{"formula": "InGeTe", "sg": "P-3m1, #164", "case": "temperature: 600, doping: 20", "xc": "DFT-r2SCAN", "transport effective mass of electrons for n = 10²⁰ cm⁻³ at 600 K [mₑ]": 0.17, "Nv*K* for electrons (n = 10²⁰ cm⁻³, T = 600 K)": 1.7, "n-type PF_max (best axis, 600 K, τ = 10 fs) [μW/(cm K²)]": 11.5, "conductivity effective mass at a hole concentration of 10²⁰ cm⁻³ and 600 K [mₑ]": 0.34, "complexity factor Nv*K* at a hole doping level of 10²⁰ cm⁻³ and T = 600 K": 1.2, "doping-optimized p-type power factor along the most favorable axis at 600 K for a 10 fs scattering time [μW/(cm K²)]": 18.9}